* titanium manganese antimonide (TiMnSb) (space group Pnma): r2SCAN meta-GGA (remark: doubtful) lattice constant a 6.856 Å, lattice constant b 3.988 Å, lattice constant c 8.051 Å, density 6.777 g/cm³, mean distance to the nearest neighbour 2.729 Å, shortest distance between two atoms 2.665 Å